Computed values

## SrAu2Te2 [P-3m1], at 300 K
r2SCAN+rVV10 results
remark: metallic, and in good metals electrons carry most of the heat; the lattice part leaves out scattering by electrons, so may be too high
κ_lat (a axis): 0.92 W/m·K
b-axis lattice thermal conductivity: 0.92 W/m·K